Simulation summary

When TaTi in Pm-3m, no. 221 is calculated with PW91 (remark: doubtful: it includes the strain energy of another functional's geometry), the energy relative to the P-6m2 structure is -37.45 meV/atom.
We ran HSE06 on HfZnO3 in R32 (+1.5% uniaxial strain along [0001]) and found that its calculated band gap is 5.21 eV.
When MnBaPAs in I4/mmm, no. 139 ((110) biaxial strain, ε∥ = +1.6%, ε⊥ = 0) is calculated with PBEsol (remark: doubtful), the density of states within about 0.2 eV of the Fermi level is 0.363 states/eV per atom and the energy relative to the unstrained cell is 4.913 meV/atom.
When Zr₂HfCN₂ in P3m1, no. 156 is calculated with MACE-MPA-0 (machine-learned potential), the elastic constant C44 is 177.3 GPa.
We ran PBE on ordered Mo₀.₅W₀.₅O₃ in P4mm, no. 99 (biaxially strained by -1.6% in the (001) plane) and found that its lowest optical phonon at the zone centre (negative if imaginary) is -383.2 cm⁻¹.
We ran PBEsol on Sr2TiN2Br2 in I4/mmm (at 5 GPa) and found that its change in volume is -8.660 %.
We ran PBEsol on IrPtGe2 in Pmn21 (at 12 GPa) and found that its calculated band gap is 0.00 eV.
When half-Heusler PdMnSb in F-43m, no. 216 is calculated with r2SCAN, the density of states within about 0.2 eV of the Fermi level is 0.299 states/eV per atom, the mean Fermi velocity is 8.619 10⁵ m/s, the spin polarisation near the Fermi level is 35.66 %, the shear modulus (Hill average) is 29.74 GPa, the Young's modulus (Hill average) is 81.37 GPa and the elastic constant C11 is 128.1 GPa.
When ordered Si₀.₆₂₅Ge₀.₃₇₅ in P-43m, no. 215 (biaxially strained by +2.4% in the (111) plane) is calculated with GFN1-xTB (tight binding), the energy relative to the unstrained cell is 12.57 meV/atom and the mean in-plane stress, positive in tension is 3.501 GPa.
We ran HSE06 on KCaZrTaO6 in F-43m and found that its calculated band gap is 4.27 eV.
We ran r2SCAN on SnGe3Te4 in C2/m (-2.4% uniaxial strain along [100]) and found that its longest distance from Ge to its first shell of neighbours is 3.084 Å and its mean transverse strain is 0.689 %.
When MnBaO₃ in P6₃mc, no. 186 ((10-10)-layered antiferromagnetic order) is calculated with PBEsol, the density is 5.962 g/cm³ and the mean distance to the nearest neighbour is 2.083 Å. In the lab, MnBaO3 (α, BaNiO3 type, P63mc) shows a density of 6.06 g/cm³ (pycnometry).